At the r2SCAN-D4/SMD//B3LYP-D4 level, the aqueous reaction HF + C6H8O3Si (SMILES O[Si](O)(O)c1ccccc1) → SiF(OH)3 + C6H6 (SMILES c1ccccc1) (undissociated molecules at 1 mol/L in pure water, no explicit solvent) (remark: checked against only a few measurements; the continuum hydrates HF too weakly) shows a Gibbs energy of reaction at 25 °C of -148.8 kJ/mol.
According to LC-ωPBE-D3(BJ)/SMD//B3LYP-D4, the formation of CH₃(NH₂) and SiF₄ from SiF₃(NHCH₃) and HF in aqueous solution (1 mol dm⁻³ in pure water, undissociated forms, no explicit solvent) (remark: checked against only a few measurements; the continuum hydrates HF too weakly) has a Gibbs energy of reaction at 25 °C of -43.5 kJ/mol.
At the PBE0-D3(BJ)/SMD//B3LYP-D4 level, the solution-phase reaction Si(NH₂)₃(NHSiF₃) + H₃PO₄ → Si(NH₂)₄ + SiF₃(OP(O)(OH)₂) with water as the solvent (1 mol dm⁻³ in pure water, undissociated forms, no explicit solvent) (remark: checked against only a few measurements) shows a Gibbs energy of reaction at 25 °C of 7.6 kJ/mol.
According to ωB97M-V/SMD//B3LYP-D4, the aqueous transformation of the reactants HCl and Ga(OH)₂(OGaCl₂(H₂O))(H₂O) into the products GaCl₃(H₂O) and Ga(OH)₃(H₂O) (1 mol dm⁻³ in pure water, undissociated forms, no explicit solvent) (remark: checked against only a few measurements) has a Gibbs energy of reaction at 25 °C of -19.4 kJ/mol and an electronic energy of reaction of -10.0 kJ/mol.
According to ωB97M-V/SMD//B3LYP-D4, the aqueous reaction HF + Si(OH)3(SiH2SiH3) → SiF(OH)3 + Si2H6 (undissociated molecules at 1 mol/L in pure water, no explicit solvent) (remark: checked against only a few measurements; the continuum hydrates HF too weakly) has a Gibbs energy of reaction at 25 °C of -160.7 kJ/mol and an electronic energy of reaction of -148.6 kJ/mol.
At the DLPNO-CCSD(T)/CBS//B3LYP-D4 plus ωB97M-V/SMD solvation level, the aqueous reaction HF + SiF3(C(SiH3)3) → SiF4 + SiH3(CH(SiH3)2) (undissociated molecules at 1 mol/L in pure water, no explicit solvent) (remark: checked against only a few measurements; the continuum hydrates HF too weakly) shows a Gibbs energy of reaction at 25 °C of -100.3 kJ/mol.
At the r2SCAN-D4/SMD//B3LYP-D4 level, the formation of H₂O and GeCl(SiH₃)₃ from HCl and Ge(OH)(SiH₃)₃ in aqueous solution (1 mol dm⁻³ in pure water, undissociated forms, no explicit solvent) (remark: checked against only a few measurements) shows a Gibbs energy of reaction at 25 °C of -59.9 kJ/mol.
According to LC-ωPBE-D3(BJ)/SMD//B3LYP-D4, the formation of H₂O and Se(GeH₃)(OGeH₂OH) from H₂O₂ and Se(GeH₃)(GeH₂OH) in aqueous solution (1 mol dm⁻³ in pure water, undissociated forms, no explicit solvent) (remark: checked against only a few measurements) has a Gibbs energy of reaction at 25 °C of -184.2 kJ/mol.
At the PBE0-D3(BJ)/SMD//B3LYP-D4 level, the process H₂O₂ + Mo(O)₂(OH)(NHMo(O)₂(OH)) → Mo(O)₂(OH)(NH₂) + Mo(O)₂(OH)(OOH) in the aqueous phase (1 mol dm⁻³ in pure water, undissociated forms, no explicit solvent) (remark: checked against only a few measurements) shows a Gibbs energy of reaction at 25 °C of -46.6 kJ/mol.
According to ωB97M-V/SMD//B3LYP-D4, the aqueous reaction CH3C(O)OOH + SiF(OH)2(CH2SiH3) → CH3COOH + SiF(OH)2(OCH2SiH3) (undissociated molecules at 1 mol/L in pure water, no explicit solvent) (remark: checked against only a few measurements) has a Gibbs energy of reaction at 25 °C of -302.4 kJ/mol and an electronic energy of reaction of -311.7 kJ/mol.
According to r2SCAN-D4/SMD//B3LYP-D4, the formation of H₂SO₄ and SiF₂(OH)(SiH₃) from SiHF₂(SiH₃) and S(O)₂(OH)(OOH) in aqueous solution (1 mol dm⁻³ in pure water, undissociated forms, no explicit solvent) (remark: checked against only a few measurements) has a Gibbs energy of reaction at 25 °C of -466.7 kJ/mol.
At the LC-ωPBE-D3(BJ)/SMD//B3LYP-D4 level, the step [Si(O)(OSiH₃)₃]⁻ + H₂O → [Si(O)(OH)(OSiH₃)₂]⁻ + SiH₃(OH) in aqueous medium (1 mol dm⁻³ in pure water, undissociated forms, no explicit solvent) (remark: checked against only a few measurements) shows a Gibbs energy of reaction at 25 °C of 11.1 kJ/mol.
According to ωB97M-V/C-PCM//B3LYP-D4, the aqueous reaction H2O2 + H16GeO2Si9 (SMILES [OH][Ge]1([OH])[SiH]2[SiH2][SiH]3[SiH2][SiH]([SiH2]2)[SiH2][SiH]1[SiH2]3) → H2O + H16GeO3Si9 (SMILES [OH][Ge]1([OH])[O][SiH]2[SiH2][SiH]3[SiH2][SiH]([SiH2]2)[SiH2][SiH]1[SiH2]3) (1 mol dm⁻³ in pure water, undissociated forms, no explicit solvent) (remark: checked against only a few measurements) has a Gibbs energy of reaction at 25 °C of -431.2 kJ/mol.
At the PBE0-D3(BJ)/SMD//B3LYP-D4 level, the formation of SiF₂(OH)₂ and GeH₄ from HF and SiF(OH)₂(GeH₃) in aqueous solution (1 mol dm⁻³ in pure water, undissociated forms, no explicit solvent) (remark: checked against only a few measurements; the continuum hydrates HF too weakly) shows a Gibbs energy of reaction at 25 °C of -122.9 kJ/mol.
According to r2SCAN-D4/SMD//B3LYP-D4, the process H₂O₂ + Si(OH)₃(OIn(OH)₂(H₂O)) → In(OH)₂(OOH)(H₂O) + Si(OH)₄ in the aqueous phase (1 mol dm⁻³ in pure water, undissociated forms, no explicit solvent) (remark: checked against only a few measurements) has a Gibbs energy of reaction at 25 °C of 20.7 kJ/mol.
According to LC-ωPBE-D3(BJ)/SMD//B3LYP-D4, the formation of SiH₃(NH₂) and SiCl(OH)₂(OOH) from H₂O₂ and SiCl(OH)₂(NHSiH₃) in aqueous solution (1 mol dm⁻³ in pure water, undissociated forms, no explicit solvent) (remark: checked against only a few measurements) has a Gibbs energy of reaction at 25 °C of 1.4 kJ/mol.
According to r2SCAN-D4/SMD//B3LYP-D4, the reaction CH₃COOH + Si(OH)₃(OSiF₃) → SiF₃(OC(O)(CH₃)) + Si(OH)₄ in aqueous solution (1 mol dm⁻³ in pure water, undissociated forms, no explicit solvent) (remark: checked against only a few measurements) has a Gibbs energy of reaction at 25 °C of 39.7 kJ/mol.
According to r2SCAN-D4/SMD//B3LYP-D4, the process HF + Sn(OH)(CH₃)₂(OSn(OH)₂(CH₃)) → SnF(OH)(CH₃)₂ + Sn(OH)₃(CH₃) in the aqueous phase (1 mol dm⁻³ in pure water, undissociated forms, no explicit solvent) (remark: checked against only a few measurements; the continuum hydrates HF too weakly) has a Gibbs energy of reaction at 25 °C of -50.7 kJ/mol.
At the ωB97M-V/SMD//B3LYP-D4 level, the aqueous reaction H2O + H16GeO2Si9 (SMILES [OH][Ge]1([OH])[SiH]2[SiH2][SiH]3[SiH2][SiH]([SiH2]2)[SiH2][SiH]1[SiH2]3) → H18GeO3Si9 (SMILES [OH][Ge]([OH])([OH])[SiH]1[SiH2][SiH]2[SiH2][SiH2][SiH2][SiH]([SiH2]2)[SiH2]1) (undissociated molecules at 1 mol/L in pure water, no explicit solvent) (remark: checked against only a few measurements) shows a Gibbs energy of reaction at 25 °C of 0.7 kJ/mol and an electronic energy of reaction of -22.4 kJ/mol.
According to PBE0-D3(BJ)/SMD//B3LYP-D4, the solution-phase process SiF₃(Si(GeH₃)₂(SiH₃)) + H₂O → SiF₃(OH) + SiH(GeH₃)₂(SiH₃) (solvent: water) (1 mol dm⁻³ in pure water, undissociated forms, no explicit solvent) (remark: checked against only a few measurements) has a Gibbs energy of reaction at 25 °C of -86.8 kJ/mol.
According to r2SCAN-D4/SMD//B3LYP-D4, the formation of SiHF(ONH₂)(SiH₃) and SiH₄ from SiHF(SiH₃)₂ and NH₂OH in aqueous solution (1 mol dm⁻³ in pure water, undissociated forms, no explicit solvent) (remark: checked against only a few measurements) has a Gibbs energy of reaction at 25 °C of -94.7 kJ/mol.
At the r2SCAN-D4/SMD//B3LYP-D4 level, the aqueous reaction H2O + Hf(OH)3(NHHfF3) → Hf(OH)3(NH2) + HfF3(OH) (undissociated molecules at 1 mol/L in pure water, no explicit solvent) (remark: checked against only a few measurements) shows a Gibbs energy of reaction at 25 °C of -57.2 kJ/mol.
According to ωB97M-V/SMD//B3LYP-D4, the formation of GeF(GeH₃)(SiH₃)₂ and H₂ from HF and GeH(GeH₃)(SiH₃)₂ in aqueous solution (1 mol dm⁻³ in pure water, undissociated forms, no explicit solvent) (remark: checked against only a few measurements; the continuum hydrates HF too weakly) has a Gibbs energy of reaction at 25 °C of -18.3 kJ/mol and an electronic energy of reaction of -12.4 kJ/mol.
At the r2SCAN-D4/SMD//B3LYP-D4 level, the aqueous reaction HCl + TiF3(OSi(OH)3) → Si(OH)4 + TiF3Cl (undissociated molecules at 1 mol/L in pure water, no explicit solvent) (remark: checked against only a few measurements) shows a Gibbs energy of reaction at 25 °C of -5.1 kJ/mol.
According to DLPNO-CCSD(T)/CBS//B3LYP-D4 plus ωB97M-V/SMD solvation, the aqueous reaction H2O2 + Si(OH)3(Si(OH)3) → H2O + Si(OH)3(OSi(OH)3) (1 mol dm⁻³ in pure water, undissociated forms, no explicit solvent) (remark: checked against only a few measurements) has a Gibbs energy of reaction at 25 °C of -601.1 kJ/mol.
At the DLPNO-CCSD(T)/CBS//B3LYP-D4 plus ωB97M-V/SMD solvation level, the formation of SiH₃(OH) and SiF(OH)₂(CF₃) from HF and Si(OH)₂(CF₃)(OSiH₃) in aqueous solution (1 mol dm⁻³ in pure water, undissociated forms, no explicit solvent) (remark: checked against only a few measurements; the continuum hydrates HF too weakly) shows a Gibbs energy of reaction at 25 °C of -18.1 kJ/mol.
At the r2SCAN-D4/SMD//B3LYP-D4 level, the aqueous transformation of the reactants HF and Ga(OH)₂(OGaCl₂(H₂O))(H₂O) into the products GaFCl₂(H₂O) and Ga(OH)₃(H₂O) (1 mol dm⁻³ in pure water, undissociated forms, no explicit solvent) (remark: checked against only a few measurements; the continuum hydrates HF too weakly) shows a Gibbs energy of reaction at 25 °C of 7.7 kJ/mol.
At the PBE0-D3(BJ)/SMD//B3LYP-D4 level, the aqueous reaction H3PO4 + C6H10O3Si2 (SMILES O[Si](O)(O[SiH3])c1ccccc1) → C6H9O6PSi (SMILES O=P(O)(O)O[Si](O)(O)c1ccccc1) + SiH3(OH) (1 mol dm⁻³ in pure water, undissociated forms, no explicit solvent) (remark: checked against only a few measurements) shows a Gibbs energy of reaction at 25 °C of 7.7 kJ/mol.
At the DLPNO-CCSD(T)/CBS//B3LYP-D4 plus ωB97M-V/SMD solvation level, the formation of HCl and Si(OH)₃(SiH₃) from HOCl and SiH(OH)₂(SiH₃) in aqueous solution (1 mol dm⁻³ in pure water, undissociated forms, no explicit solvent) (remark: checked against only a few measurements) shows a Gibbs energy of reaction at 25 °C of -369.4 kJ/mol.
At the r2SCAN-D4/SMD//B3LYP-D4 level, the aqueous reaction H3PO4 + In(OH)2(NHInF(OH)(H2O))(H2O) → P(O)(OH)2(OInF(OH)(H2O)) + In(OH)2(NH2)(H2O) (1 mol dm⁻³ in pure water, undissociated forms, no explicit solvent) (remark: checked against only a few measurements) shows a Gibbs energy of reaction at 25 °C of -34.8 kJ/mol.
At the DLPNO-CCSD(T)/CBS//B3LYP-D4 plus ωB97M-V/SMD solvation level, the aqueous reaction Si(CH3)2(OSiH3)(C(CH3)3) + H3PO4 → Si(CH3)2(C(CH3)3)(OP(O)(OH)2) + SiH3(OH) (1 mol dm⁻³ in pure water, undissociated forms, no explicit solvent) (remark: checked against only a few measurements) shows a Gibbs energy of reaction at 25 °C of -0.9 kJ/mol.
At the LC-ωPBE-D3(BJ)/SMD//B3LYP-D4 level, the formation of HCl and SiF₃(OH) from SiHF₃ and HOCl in aqueous solution (1 mol dm⁻³ in pure water, undissociated forms, no explicit solvent) (remark: checked against only a few measurements) shows a Gibbs energy of reaction at 25 °C of -362.1 kJ/mol.